Computed values

- Li17RhTa18O36 in P-3m1: HSEsol (remark: the magnetic order is undecided) maximum local moment m_max 1.49 μB, μ_0M_s 0.03 T
- Gd-Pt compound Gd₂Pt in Pnma, #62: r2SCAN (remark: the magnetic order is undecided) maximum local moment m_max 7.18 μB, μ_0M_s 2.30 T, magnitude of the spin polarization at the Fermi level 15 %, energetic preference for ferromagnetism over the lowest-lying alternative ordering 3 meV per magnetic atom
- AuGe₁₅Te₈Se₈ in P1, #1: r2SCAN formation enthalpy -0.08 eV/atom
- (100)-oriented KCdAsO₄ surface in Pnma, #62: r2SCAN surface energy σ 0.61 J/m2
- Tb-Zn-Tl compound Tb₅Zn₄Tl in P4/mmm, #123, (110) facet: r2SCAN surface energy σ 1.08 J/m2
- V-W-Mo compound V₃W₄Mo₄ in I4/mmm, #139: r2SCAN formation enthalpy -0.08 eV/atom
- Ni₂Te (nickel telluride) in P3̄m1, #164: r2SCAN+rVV10 cell volume per atom 17.0 A^3/atom
- beryllium perrhenate in P4̄m2, #115, spin polarization neglected: r2SCAN cell volume per atom 25.1 A^3/atom